Computed values

Within DFT-LDA, a sheet of monoclinic TaTe<sub>2</sub> in C2/m, no. 12 (number of layers: 2) is found to have a work function of 5.01 eV.

Within r²SCAN, the (10-10) surface of AlInO3 in P63/mmc (5.6 Å film) is found to have a calculated band gap of 2.13 eV.

Within MACE-MPA-0 (machine-learned potential), the (010) face of monoclinic PdNiGe<sub>2</sub> in P2<sub>1</sub>/m, no. 11 (7.0 Å thick film) is found to have a surface energy of 1.14 J/m2.

Within vdW-DF-cx, Y2Mn2O7 in Fd-3m is found to have a calculated widest gap near the Fermi level of 1.092 eV and a calculated gap between filled and empty levels of 1.092 eV.

Within PET-OMat-S (machine-learned potential), the (100) face of t-HfO<sub>2</sub> (9.0 Å thick film) is found to have a surface energy of 1.47 J/m2.

Within r²SCAN, a sheet of trigonal FeI<sub>2</sub> in P-3m1, no. 164 (number of layers: 3) (remark: not the ground state) is found to have a density of states within about 0.2 eV of the Fermi level of 0.891 states/eV per atom, a spin polarisation near the Fermi level of -100 % and a largest spin moment on one atom of 3.505 μB.

The (110) face of cubic ScCoTe in F-43m, no. 216 (8.4 Å thick film) was studied in GGA-PBEsol, where its mean distance to the nearest neighbour equals 2.474 Å, its distance between the film's outermost nuclei equals 6.586 Å and its shortest distance between two atoms equals 2.346 Å.

Within r²SCAN, a Te substitutional on Se (Te<sub>Se</sub>) (6-fold site) in a sheet of Bi<sub>3</sub>Se<sub>4</sub> (1-in-16 replacement) (remark: doubtful) is found to have a density of states within about 0.4 eV of the Fermi level of 0.335 states/eV per atom.

Within revPBE+D3(BJ), a (010) film of SrCl<sub>2</sub> (~13 Å thick, outermost Cl replaced by I) is found to have an ionization potential of 6.58 eV.

A sheet of Ga<sub>6</sub>TeSe<sub>2</sub>S<sub>3</sub> was studied in GGA-PBE (remark: doubtful: the cell and its end members may not have kept one structure), where its energy of mixing from Ga2SeS and Ga2TeS as such sheets equals -2.928 meV/atom.

A Co substitutional on Ti (Co<sub>Ti</sub>) in O3-NaTiO<sub>2</sub> (1-in-7 replacement) was studied in GGA-PBE (remark: doubtful), where its substitution energy equals 2.90 eV.

Within GGA-PBEsol, Ni substituting for Sn in cubic BaSnO3 in Pm-3m (1 in 7) is found to have a substitution energy of 4.51 eV.

A Co substitutional on Li (Co<sub>Li</sub>) in monoclinic LiNaAg<sub>2</sub>O<sub>2</sub> in C2/c, no. 15 (1-in-4 replacement) was studied in RPBE (remark: doubtful: the moment doesn't fit the electron count, so bands are partly filled on this k-mesh), where its net spin moment of the cell equals 2.967 μB and its largest spin moment on one atom equals 2.429 μB.

trigonal LaYO<sub>3</sub> in P3m1, no. 156 was studied in HSE06@PBE, where its calculated band gap equals 5.86 eV.

The (11-20) face of rhombohedral Cd<sub>2</sub>Mn<sub>3</sub>Te<sub>5</sub> in R3m, no. 160 (9.0 Å thick film) was studied in GGA-PBE (remark: not the ground state; doubtful: it includes the strain energy of another functional's geometry), where its surface energy equals 0.29 J/m2.

Within Stillinger-Weber (force field), rhombohedral ordered Cd<sub>0.2</sub>Zn<sub>0.8</sub>S in R3m, no. 160 is found to have a lowest optical phonon at the zone centre (negative if imaginary) of 46.93 cm⁻¹.

Within r²SCAN+D3(BJ), a sheet of monoclinic NbWSe<sub>4</sub> in C2/m, no. 12 (layer number N = 1) is found to have a work function of 5.49 eV.

A neutral S monovacancy (V<sub>S</sub>) (site 8 of 9) in trigonal ordered HfS<sub>1.8</sub>Se<sub>0.2</sub> in P3m1, no. 156 (45-atom supercell, referenced to the pure elements) was studied in MACE-MPA-0+D3(BJ) (machine-learned potential), where its formation energy equals 3.65 eV.

Within r²SCAN, monoclinic FeCo<sub>2</sub>Pt in C2/m, no. 12 is found to have a density of states within about 0.2 eV of the Fermi level of 0.821 states/eV per atom, a mean Fermi velocity of 3.387 10⁵ m/s, a spin polarisation near the Fermi level of -67.75 % and a largest spin moment on one atom of 2.910 μB.

A neutral Ag monovacancy (V<sub>Ag</sub>) (site 2 of 2) in cubic Ag<sub>2</sub>Cu<sub>3</sub>Se<sub>4</sub> in P-43m, no. 215 (36-atom supercell, referenced to the pure elements) was studied in GGA-PBEsol, where its formation energy equals -0.09 eV.

Within HSE06@PBE, the (100) face of wurtzite-derived ZnSiN<sub>2</sub> (13.1 Å thick film) is found to have an ionization potential of 6.57 eV.

A N substitutional on O (N<sub>O</sub>) (site 3 of 4) in monoclinic ordered Ge<sub>0.75</sub>Si<sub>0.25</sub>O<sub>2</sub> in P2/m, no. 10 (12.5% N-doped) was studied in GGA-PBEsol, where its net spin moment of the cell equals 1 μB and its largest spin moment on one atom equals 0.550 μB.

A Sb substitutional on Te (Sb<sub>Te</sub>) in cubic Hg<sub>3</sub>Te<sub>2</sub>Br<sub>2</sub> in I2<sub>1</sub>3, no. 199 (1-in-8 replacement) was studied in GGA-PBEsol, where its lattice constant a equals 9.681 Å, its mean distance from the doped site to its 3 nearest neighbours equals 2.691 Å and its change in volume per atom equals 1.950 %.

A neutral native C interstitial (C<sub>i</sub>) in Pu2C3-type La<sub>2</sub>C<sub>3</sub> (La-rich environment, 40 atoms per supercell) was studied in PET-OMat-S (machine-learned potential), where its formation energy equals 3.41 eV.